Computed values

r²SCAN run on (001)-oriented VLiK2Si2 surface (P-4m2, #115) finished: surface energy σ = 0.12 J m⁻²
r2SCAN+rVV10 run on (20-25)-oriented SnTiCl6 surface (R3, #146) finished: surface energy σ = 0.23 J m⁻²